First-principles data

r2SCAN+U+rVV10 run on F8MnTa (space group C2, no. 5) (remark: the magnetic order is undecided) finished: net spin moment = 0.00 μB/atom
PBE run on IrO4V (space group P-421m, no. 113) finished: net spin moment = 0.00 μB/atom
r2SCAN+rVV10 run on marcasite-type RuTe2 (space group Pnnm, no. 58) finished: net spin moment = 0.00 μB/atom
HSE06 run on Ba2BiO6Ta (space group R-3, no. 148) finished: net spin moment = 0.00 μB/atom
r2SCAN+rVV10 run on Ba2O8SrV2 (space group R3m, no. 160) finished: net spin moment = 0.00 μB/atom
r2SCAN+rVV10 run on C2I (space group Pmma, no. 51) finished: net spin moment = 0.00 μB/atom
r2SCAN+U run on Fe2OF4 (space group P-1) finished: net spin moment = 0.00 μB/atom
r2SCAN run on CsRbS (space group F-43m, no. 216) finished: net spin moment = 0.00 μB/atom
r2SCAN run on AlNbO6Ra2 (space group Fm-3m, no. 225) finished: net spin moment = 0.00 μB/atom
r2SCAN+rVV10 run on CaCuN (space group P4/mmm, no. 123) finished: net spin moment = 0.00 μB/atom
PBE run on PRe2 (space group Pnma, no. 62) finished: net spin moment = 0.00 μB/atom
PBE run on INaO6Sr2 (space group P21/c, no. 14) finished: net spin moment = 0.00 μB/atom